DFT results

Within r²SCAN-D4/SMD//B3LYP-D4 with no outer waters, the binding of Br⁻ to [Mg(H₂O)₆]²⁺ in aqueous solution to form [MgBr(H₂O)₅]⁺ and H₂O (remark: the same calculation in ωB97M-V/SMD missed its lab check; the method's mean absolute error on like measurements is 10.1 log units) is found to have a log K for binding at 25 °C of 2.5.
Within LDA on PBEsol geometries, randomly placed Nb atoms on Al sites in NiAl (Pm-3m) (2.8 per 100 lattice sites, or 6% of the Al sites, begun with parallel moments) is found to have an average local moment magnitude of 0.00 μ_B and a largest absolute magnetic moment on any atom of 0.00 μ_B.
interstitial Zn near the interface in model 2 of a-SiO₂ on a-InGaZnO₄ (3.9 Å into the amorphous SiO2 from interface 2, bonded to 3 O at charge +2, unbonded at charge 0, Fermi level at the VBM of amorphous InGaZnO4, against hcp Zn) was studied in HISS (remark: one site in one model; a hybrid's energy for a metal is a doubtful reference; not checked against measurements), where its formation energy of the defect with charge q = +1 equals -2.34 eV and its formation energy of the defect with charge q = 0 equals 1.74 eV.
Within harmonic transition-state theory on RPBE//rev-vdW-DF2, the SiH₃SiHSiH₂* fragmentation step giving SiH₂SiH* + SiH₃* on a CoSi₂(110) slab with an Co/Si mixed termination (remark: the saddle is mainly another motion than the bond's breaking) is found to have a log10(k_f/s⁻¹) at 200 °C of 11.1, a log10(k_f/s⁻¹) at 300 °C of 11.3, a log10(k_f/s⁻¹) at 400 °C of 11.4 and a 300 °C reverse rate constant per site at unit coverages, log10(k/s⁻¹) of 5.0.
Within r²SCAN on HSE06 geometries, the Cl–Be complex (Cl_C–Be_Si) in 4H-SiC (P6₃mc, no. 186) (4H phase, S = 1/2 center at the C h site and Si k site, net charge 0 e, local symmetry close to C1) is found to have a spin population summed over all Be atoms of 0.00 electrons, a spin population summed over all C atoms of 0.28 electrons, a spin population summed over all Cl atoms of 0.02 electrons and a spin population summed over all Si atoms of 0.70 electrons.
Within RPBE//r²SCAN+rVV10, the reaction AsH3(g) → AsH2* + H* (dissociative adsorption; AsH2 goes to the Al atom and H to the N atom) at two bonded surface atoms (bare Al and bare N) on pristine AlN(112̄0) (1.07 nm² surface cell) (remark: not checked against measurements) is found to have an energy of adsorption of the unreacted species (exothermic taken as negative) of -0.29 eV and a reaction energy relative to the separated reactants of -0.85 eV.
The vacancy–Te complex (V_Ga–Te_As) in ZB GaAs (charge -1, spin 1/2, about Cs symmetry, nucleus: As with 3 Ga at 2.42 to 2.45 Å, 3.68 Å from the atom with the most spin, mean of 2 alike) was studied in HSE (remark: sensitive to the k-mesh), where its ⁷⁵As nuclear quadrupole coupling constant equals -56.0 MHz, its quadrupolar asymmetry parameter η_Q equals 0.20, its ∫(ρ↑ − ρ↓) dV over the atom's Voronoi cell equals 0.047 electrons, its s-projected spin magnetization within the atom's PAW sphere equals 0.004 electrons, its site-projected net spin of p character (PAW sphere) equals 0.024 electrons and its integrated d spin density inside the atomic PAW sphere equals 0.001 electrons.
Within r²SCAN+rVV10//rev-vdW-DF2, the elementary step SiHBr* → SiH* + Br* on the Si-terminated (210) surface of HfSi (cell with b < c < a) (remark: not checked against measurements) is found to have a reaction energy for separately adsorbed reactants and products of -0.12 eV.
An O atom (bonded to 3 Ga; to 3 Ga and 1 Zn without the defect; 3.62 Å from the defect) at an O vacancy holding one H (charge -1; as H on metal; the missing O was bonded to 2 Ga and 1 Zn; nearest metals Ga at 1.4 Å, Ga at 2.1 Å, Zn at 2.6 Å, Ga at 2.9 Å and Ga at 3.1 Å) in amorphous 1:2:1 indium-gallium-zinc oxide was studied in r²SCAN (remark: such values missed their lab check; a learned potential made the glass; it may ionize in a larger cell; metals trap two of the electrons, and in HSE06 such forms are almost never as stable as charge +1), where its ¹⁷O quadrupole coupling constant (C_Q) equals 3.96 MHz and its η_Q equals 0.14.
CH₃CH₂I* → CH₃CHI* + H* on Rh(111) already carrying 9.9 × 10¹⁴ CO/cm² (1.01 nm² surface supercell) was studied in RPBE//rev-vdW-DF2 (remark: the clean surface's value is doubtful), where its change in apparent activation energy relative to the clean surface, both measured from the gas phase equals 2.24 eV.
Within HSE, a Ga substitutional on Mo in hexagonal MoTe₂ (remark: this charge state isn't settled) is found to have a nearest-neighbour Ga–Te distance, charge state +1 of 2.67 angstrom, an off-center displacement of Ga (charge state +1) of 1.07 angstrom, a nearest-neighbour Ga–Te distance, charge state 0 of 2.66 angstrom, an off-center displacement of Ga (charge state 0) of 1.10 angstrom, a nearest-neighbour Ga–Te distance, charge state -1 of 2.75 angstrom and an off-center displacement of Ga (charge state -1) of 0.09 angstrom.
Within rev-vdW-DF2, the band of the bend of CH bonded to two C and Ru (mixed with the C-C stretch of CH bonded to two C and Ru; the highest in wavenumber of 4 such; one mode per cell) at the reacting site after the step O-H* + Ru(EtCp)(dmpd) → O-Ru(EtCp)* + Hdmpd (dmpd = 2,4-dimethylpentadienyl) on hydroxylated monoclinic HfO2(-111), with 2.3 terminal OH and 2.3 bridging OH per nm² (1.3 nm² cell) (remark: not checked against measurements; the product may have lower forms) is found to have an infrared band strength per cell for out-of-plane polarisation of 0.1 km/mol.